r2SCAN meta-GGA run on (10-10)-oriented Cd6Se5Te surface [P31m], film thickness 19.6 Å finished: electron affinity = 4.43 eV
GGA-PBEsol run on SrAlSiH, (11-20) surface slab, ca. 8 Å thick, outermost hydrogen exchanged for chlorine finished: electron affinity = 3.68 eV